r2SCAN+rVV10 run on initially bare α-quartz SiO2(0001), closed by siloxane bridges, after replacing 0.7 O per nm² by 2 Cl each, 1.44 nm² cell finished: shift of the vacuum level from the unmodified surface (against the potential deep in the slab) = 0.01 eV
B2GP-PLYP-D3(BJ)//ωB97X-D3(BJ) run on removal of NH3 from gaseous GaH2(NH3) to leave GaH2 (remark: not checked against measurements) finished: bond dissociation energy at 0 K = 0.70 eV
transition-state theory on optB88-vdW//r2SCAN+rVV10 run on bare Mo(110), reaction InCp → In* + C5H5* (InCp = (cyclopentadienyl)indium), 1.12 nm² cell, gas at 10 Pa (remark: r2SCAN+rVV10 missed its lab check on sticking probabilities; a higher saddle may lie on the way; the adsorbed molecule has a nearly broken bond) finished: Arrhenius activation energy of the reaction from the adsorbed state (250 °C) = 0.03 eV, log10 of the rate constant of the reaction from the adsorbed state in s⁻¹ (250 °C) = 12.5
PBE0-D3(BJ)//ωB97X-D3(BJ) run on the gas-phase ligand exchange TaBr5 + SiH2Cl2 → TaHBr4 + SiHBrCl2 (remark: not checked against measurements) finished: reaction enthalpy at 298 K = 26.1 kJ/mol
rev-vdW-DF2 run on SiH3 adsorbed on Si-terminated tetragonal MoSi2(112) precovered with 4.0 N(CH3)2 per nm², lateral cell area: 1.24 nm² (remark: this method missed its lab check on clean surfaces; an adsorbed state may be short-lived) finished: formation energy (against SiH4(g) and H2(g)) = -0.30 eV, change in adsorption energy from the clean surface (positive if weaker) = 0.49 eV
r2SCAN ΔSCF on r2SCAN+rVV10 geometries run on non-crystalline InGaZnO4 carrying 6.9 OH per nm² of surface, In atom (in C10H14InO4; bonded to 4 O, and to 2 O of the surface) of the adsorbed product of the step O-H* + In(acac)3 → O-In(acac)2* + Hacac, 0.86 nm⁻² coverage (remark: its lab check passed, but had no case like this; one small patch, and a learned potential made the glass; the surface is metastable, as it has a lower form; the product may have lower forms) finished: core-level In 3d5/2 binding-energy shift (relative to the substrate's own line) = 0.52 eV, initial-state part of the In 3d5/2 shift (relative to the substrate's own line) = 0.12 eV, final-state (screening) part of the In 3d5/2 shift (relative to the substrate's own line) = 0.40 eV
DFT (r2SCAN) run on ordered Hf0.5Zr0.5O2 (space group Pc, no. 7), tungsten–oxygen defect pair (W_{Hf}–O_{i}), polar orthorhombic polymorph, (001) planes occupied alternately by hafnium and zirconium, defect of net charge +2 at the oxygen position 2.04 to 2.16 Å from 2 Zr and 2.13 Å from 1 Hf finished: Bader charge of O (mean over 2 atoms 3.8 Å from the defect's centre) = -1.29 e, Bader charge of Hf (one atom 3.9 Å from the defect's centre) = 2.67 e
DFT (PBEsol) run on adsorbed Ni3 cluster on the basal plane of monolayer 1T-SnS2, lowest-energy isomer located, incl. any surface reaction (remark: the same calculation in r2SCAN+rVV10 missed its lab check; an atom lies within the surface; it reacts with the surface, and a lower structure may well be missing) finished: binding energy per atom against isolated adatoms (positive if bound) = 0.00 eV, energy per atom relative to the bulk metal = 0.22 eV, binding energy per atom against free atoms (positive if bound) = 5.24 eV